Computed values

r2SCAN gives one added water molecule (whole or as two hydroxyls) in amorphous InGaZnO4 of low density (5.53 g/cm³) (charge 0, as two hydroxyls, with O bonded to Ga at 1.97 Å, Zn at 2.01 Å, and O bonded to Ga at 1.90 Å, Ga at 1.91 Å) (remark: a learned potential made the glass) a maximum harmonic wavenumber ν̃_max of the defect atoms, host held fixed of 3693 cm-1 and a mean Bader charge on those oxygen atoms of -1.27 e.
r2SCAN predicts that substitutional Cl at the O site in amorphous Ga₂O₃ (charge +1, as a chloride ion, with Cl bonded to Ga at 2.17 Å, Ga at 2.27 Å, Ga at 2.42 Å) (remark: a learned potential made the glass) has a maximum harmonic wavenumber ν̃_max of the defect atoms, host held fixed of 398 cm-1 and a net Bader charge of that chlorine atom of -0.61 e.
r2SCAN gives interstitial F in amorphous In-Ga-Zn oxide (In:Ga:Zn = 1:1:4) (charge -1, as a fluoride ion, with F bonded to Zn at 1.92 Å, In at 2.11 Å) (remark: a learned potential made the glass) a maximum harmonic wavenumber ν̃_max of the defect atoms, host held fixed of 446 cm-1 and a net Bader charge of that fluorine atom of -0.77 e.
r2SCAN predicts that incorporated water (one molecule, as H2O or two hydroxyls) in amorphous In-Ga-Zn-O with [In]:[Ga]:[Zn] = 5:1:3 (charge 0, as two hydroxyls, with O bonded to In at 2.15 Å, In at 2.31 Å, and O bonded to Zn at 2.25 Å, In at 2.35 Å, In at 2.42 Å) (remark: a learned potential made the glass) has a maximum harmonic wavenumber ν̃_max of the defect atoms, host held fixed of 3703 cm-1 and a mean Bader charge on those oxygen atoms of -1.27 e.
r2SCAN predicts that incorporated water (one molecule, as H2O or two hydroxyls) in amorphous In-Ga-Zn-O with [In]:[Ga]:[Zn] = 3:2:1 (charge 0, as two hydroxyls, with O bonded to In at 2.19 Å, In at 2.27 Å, In at 2.38 Å, and O bonded to Ga at 1.96 Å, Ga at 2.02 Å) (remark: a learned potential made the glass) has a maximum harmonic wavenumber ν̃_max of the defect atoms, host held fixed of 3085 cm-1 and a mean Bader charge on those oxygen atoms of -1.32 e.
r2SCAN gives a-InGaZnO (In:Ga:Zn = 1:1:2) with one O atom replaced by F (charge -1, as a fluoride ion, with two electrons trapped near it, with F bonded to Ga at 1.84 Å, Zn at 2.24 Å) (remark: a learned potential made the glass; the ion has left its site, so it's more like an interstitial near a neutral vacancy) a maximum harmonic wavenumber ν̃_max of the defect atoms, host held fixed of 498 cm-1 and a net Bader charge of that fluorine atom of -0.80 e.
r2SCAN gives fluorine interstitial (F_i) in a-In-Ga-Zn-O with In:Ga:Zn = 1:4:1 (charge -1, as a fluoride ion, with F bonded to Ga at 1.96 Å, Ga at 2.11 Å) (remark: a learned potential made the glass) a maximum harmonic wavenumber ν̃_max of the defect atoms, host held fixed of 360 cm-1 and a net Bader charge of that fluorine atom of -0.79 e.
r2SCAN predicts that a-InGaZnO (In:Ga:Zn = 3:1:2) with one O atom replaced by F (charge -1, as a fluoride ion, with two electrons trapped near it, with F bonded to Ga at 1.98 Å, Zn at 2.19 Å, In at 2.42 Å) (remark: a learned potential made the glass; in a larger cell the conduction band may take its electrons) has a maximum harmonic wavenumber ν̃_max of the defect atoms, host held fixed of 347 cm-1 and a net Bader charge of that fluorine atom of -0.82 e.
r2SCAN gives a-InGaZnO (In:Ga:Zn = 1:3:6) with one O atom replaced by Cl (charge +1, as a chloride ion, with Cl bonded to Ga at 2.30 Å, Zn at 2.57 Å, In at 2.74 Å) (remark: a learned potential made the glass) a maximum harmonic wavenumber ν̃_max of the defect atoms, host held fixed of 251 cm-1 and a net Bader charge of that chlorine atom of -0.63 e.
r2SCAN predicts that interstitial F in amorphous In-Ga-Zn oxide (In:Ga:Zn = 10:1:1) (charge -1, as a fluoride ion, with F bonded to In at 2.14 Å, In at 2.52 Å, In at 2.54 Å) (remark: a learned potential made the glass) has a maximum harmonic wavenumber ν̃_max of the defect atoms, host held fixed of 339 cm-1 and a net Bader charge of that fluorine atom of -0.80 e.
r2SCAN predicts that a-InGaZnO (In:Ga:Zn = 1:2:1) with one O atom replaced by F (charge +1, as a fluoride ion, with F bonded to Ga at 1.92 Å, Zn at 2.43 Å) (remark: a learned potential made the glass) has a maximum harmonic wavenumber ν̃_max of the defect atoms, host held fixed of 378 cm-1 and a net Bader charge of that fluorine atom of -0.81 e.
r2SCAN predicts that N on O's site in amorphous In-Ga oxide (In:Ga = 1:2) (charge -1, as a nitride ion, with N bonded to Ga at 1.87 Å, In at 2.13 Å, Ga at 2.15 Å, In at 2.21 Å) (remark: a learned potential made the glass) has a maximum harmonic wavenumber ν̃_max of the defect atoms, host held fixed of 703 cm-1 and a net Bader charge of that nitrogen atom of -1.55 e.